First-principles data

## free-standing (101) slab of polar orthorhombic (Pca21) Hf0.5Zr0.5O2 with 8 cation layers, polar axis c, Hf and Zr in alternate planes, with 3 HCl taken up on each face per 37 Å² cell
PBEsol on r2SCAN+rVV10 geometries results
remark: not checked against measurements
total energy of the corresponding bulk phase relative to the bulk m-phase (P21/c): 55.2 meV per cation

## slab model of the cubic HfO2 (111) surface (Fm-3m, free-standing, 5 cation layers), with 2 × (O replaced by 2 F) on each face per 44 Å² cell
r2SCAN on r2SCAN+rVV10 geometries results
remark: not checked against measurements
total energy of the corresponding bulk phase relative to the bulk m-phase (P21/c): 233.2 meV per cation

## nonpolar o-phase (Pbcn) ZrO2 (100) film with 6 layers of metal ions and vacuum on both sides, indexed on a 5.0 × 5.6 × 5.2 Å cell, with 1 HF taken up on each face per 29 Å² cell
LDA on r2SCAN+rVV10 geometries results
remark: not checked against measurements
total energy of the corresponding bulk phase relative to the bulk m-phase (P21/c): 198.1 meV per cation